splitting of RhCl(PF3)2* into RhCl(PF3)* and PF3* on the (111) face of rhodium with preadsorbed oxygen at 10.2 × 10¹⁴ cm⁻² (supercell area of 1.57 nm²) was studied in harmonic transition-state theory on optB88-vdW//rev-vdW-DF2 (remark: the same calculation in rev-vdW-DF2 missed its lab check on clean surfaces' barriers; the barrier may be too high, as the path starts above the reactants' lowest state; may be too fast, as any rise to the separated fragments isn't counted), where its log10(k_f/s⁻¹) at 200 °C equals -0.1, its log10(k_f/s⁻¹) at 300 °C equals 2.1, its log10(k_f/s⁻¹) at 400 °C equals 3.6 and its log₁₀ of the reaction probability per gas-surface collision at 300 °C, without blocking by the layer equals 0.0.
the CH3CH2I* → C2H5* + I* step on the (111) facet of Ir precovered with 1.9 hfac per nm² (1.61 nm² cell, hfac: hexafluoroacetylacetonate) was studied in harmonic transition-state theory on optB88-vdW//rev-vdW-DF2 (remark: the same calculation in rev-vdW-DF2 missed its lab check on clean surfaces' barriers; further bonds break past the saddle), where its log10(k_f/s⁻¹) at 200 °C equals 9.7, its log10(k_f/s⁻¹) at 300 °C equals 10.2, its log10(k_f/s⁻¹) at 400 °C equals 10.5 and its 300 °C reverse rate constant per site at unit coverages, log10(k/s⁻¹) equals 1.6.
Within harmonic transition-state theory on r2SCAN+rVV10//rev-vdW-DF2, NH3* → NH2* + H* on Mo(110) already carrying 6.2 × 10¹⁴ I adatoms/cm² (supercell area of 1.12 nm²) (remark: the same calculation in rev-vdW-DF2 missed its lab check on clean surfaces' barriers) is found to have a log10(k_f/s⁻¹) at 200 °C of 3.1, a log10(k_f/s⁻¹) at 300 °C of 4.7, a log10(k_f/s⁻¹) at 400 °C of 5.9 and a 300 °C reverse rate constant per site at unit coverages, log10(k/s⁻¹) of -0.9.
Within harmonic transition-state theory on r2SCAN+rVV10//rev-vdW-DF2, the reaction Si3H8* → SiH3SiH2SiH2* + H* on Si-terminated CoSi2(111) precovered with 3.4 acac per nm² (1.49 nm² cell, acac: acetylacetonate) (remark: the same calculation in rev-vdW-DF2 missed its lab check on clean surfaces' barriers; the layer has a lower arrangement that the search missed) is found to have a log10(k_f/s⁻¹) at 200 °C of -0.8, a log10(k_f/s⁻¹) at 300 °C of 1.3, a log10(k_f/s⁻¹) at 400 °C of 2.8 and a log₁₀ of the reaction probability per gas-surface collision at 300 °C, without blocking by the layer of -12.4.
Within harmonic transition-state theory on r2SCAN+rVV10//rev-vdW-DF2, the surface reaction HCOOH* → COOH* + H* over Ru(10-15) in the presence of 1.8 adsorbed acac groups per nm² (1.69 nm² cell, acac: acetylacetonate) (remark: the same calculation in rev-vdW-DF2 missed its lab check on clean surfaces' barriers; the saddle is mainly another motion than the bond's breaking) is found to have a log10(k_f/s⁻¹) at 200 °C of 11.0, a log10(k_f/s⁻¹) at 300 °C of 11.4, a log10(k_f/s⁻¹) at 400 °C of 11.7 and a 300 °C reverse rate constant per site at unit coverages, log10(k/s⁻¹) of 3.5.